Computed values

We ran rev-vdW-DF2 on the reaction Ir(CH2CHCHCH2)(Cp)* → Ir(cyclo[CCHCHCHCH])(CH2CHCHCH2)* + H* on Ir(111) precovered with 1.9 (Cp) per nm² (surface cell area 1.61 nm²) (remark: the layer has a lower arrangement that the search missed) and found that its dTS(C-H), breaking bond is 1.42 Å, its imaginary frequency of the transition state (magnitude, rigid slab) is 613 cm⁻¹, its q_ads(TS), net Bader charge is -0.04 e and its ZPVE correction to the forward barrier height is -0.19 eV.

We ran rev-vdW-DF2 on the CH2CHCHO + O → CH2CHCO + OH reaction with all species adsorbed on Ni(111) and found that its dTS(C-H), breaking bond is 1.48 Å, its H–O distance in the transition state, forming bond is 1.31 Å, its imaginary frequency of the transition state (magnitude, rigid slab) is 1636 cm⁻¹, its q_ads(TS), net Bader charge is -1.33 e and its ZPVE correction to the forward barrier height is -0.21 eV.

We ran rev-vdW-DF2 on the reaction Ti(N(CH3)2)4* → Ti(CH3NCH2)(N(CH3)2)3* + H* on Si-terminated C54-TiSi2(111) precovered with 8.8 Cl per nm² (surface cell area 1.82 nm²) (remark: the layer has a lower arrangement that the search missed; the surface itself rearranges; the layer rearranges into a higher form than its reference, and a lower one may exist; may include a further rebuilding of the surface) and found that its dTS(C-H), breaking bond is 1.67 Å, its imaginary frequency of the transition state (magnitude, rigid slab) is 604 cm⁻¹, its q_ads(TS), net Bader charge is -0.46 e and its ZPVE correction to the forward barrier height is -0.02 eV.

When the reaction CHNH2* → CNH2* + H* on Al/Ru-terminated RuAl(110) is calculated with rev-vdW-DF2, the dTS(C-H), breaking bond is 1.20 Å, the imaginary frequency of the transition state (magnitude, rigid slab) is 133 cm⁻¹, the q_ads(TS), net Bader charge is -0.47 e and the ZPVE correction to the forward barrier height is -0.08 eV.

When the reaction Ni(iPr-amd)2* → Ni(CH3CH(CH3)NC(CH2)NCH(CH3)CH3)(iPr-amd)* + H* on Ni/Si-terminated NiSi(111) precovered with 7.8 Ni per nm² (1.54 nm² cell, iPr-amd: N,N'-diisopropylacetamidinate) is calculated with rev-vdW-DF2 (remark: the surface itself rearranges; close to its periodic image, so may depend on the cell's size), the dTS(C-H), breaking bond is 1.59 Å, the imaginary frequency of the transition state (magnitude, rigid slab) is 1026 cm⁻¹, the q_ads(TS), net Bader charge is -1.24 e and the ZPVE correction to the forward barrier height is -0.18 eV.

We ran rev-vdW-DF2 on the reaction MoH2(EtCp)2* + O* → MoH2(cyclo[C(CHCH3)CHCHCHCH])(EtCp)* + OH* on Mo(110) precovered with 9.1 O per nm² (surface cell area 1.75 nm²) and found that its dTS(C-H), breaking bond is 1.53 Å, its H–O distance in the transition state, forming bond is 1.19 Å, its imaginary frequency of the transition state (magnitude, rigid slab) is 1250 cm⁻¹, its q_ads(TS), net Bader charge is -1.66 e and its ZPVE correction to the forward barrier height is -0.06 eV.

We ran rev-vdW-DF2 on the reaction cyclo[C(CH3)CH2CH2CHCH]* → MeCpH* + H* on Si-terminated HfSi(210) (axes b < c < a) (MeCpH: 1-methylcyclopentadiene) and found that its dTS(C-H), breaking bond is 1.63 Å, its imaginary frequency of the transition state (magnitude, rigid slab) is 677 cm⁻¹, its q_ads(TS), net Bader charge is -0.59 e and its ZPVE correction to the forward barrier height is -0.16 eV.

We ran rev-vdW-DF2 on the reaction CH3C(O)2CHC(CH3)O* + O* → CH3C(O)2CHC(CH2)O* + OH* on Rh(100) (remark: a lower path, on which other bonds change too, may exist) and found that its dTS(C-H), breaking bond is 1.36 Å, its H–O distance in the transition state, forming bond is 1.38 Å, its imaginary frequency of the transition state (magnitude, rigid slab) is 1469 cm⁻¹, its q_ads(TS), net Bader charge is -1.91 e and its ZPVE correction to the forward barrier height is -0.12 eV.